First-principles data

Crystal, Space group, Method, Result
Ga2Se5, I4/m, r2SCAN, calculated minimum vertical band gap 1.967 eV
orthorhombic Zr3SnO8, Immm, rigid-ion Morse (force field), mean atomic volume 12.6 Å³/atom